Calculated properties

According to PBEsol, a single Ir adatom at an Co-substituted A-type step of Ir(111), with every second edge atom replaced by Co (remark: the adatom is metastable, as it's lower once it enters or rearranges the surface; the added element's arrangement is assumed) has a distance to the nearest Ir atom (at the step's foot) of 2.50 Å, a Bader charge (at the step's foot) of -0.12 e and a magnitude of its Hirshfeld spin moment (at the step's foot) of 0.28 μB.
At the r2SCAN+rVV10 level, an isolated W adatom on one Ir layer pseudomorphic with Ru(0001) (remark: the added element's arrangement is assumed) shows a distance to the nearest Ir atom (at the easiest hop's saddle) of 2.29 Å, a height above the clean surface's outermost atom (at the easiest hop's saddle) of 1.75 Å, a Bader charge (at the easiest hop's saddle) of 0.81 e and a magnitude of its Hirshfeld spin moment (at the easiest hop's saddle) of 0.00 μB.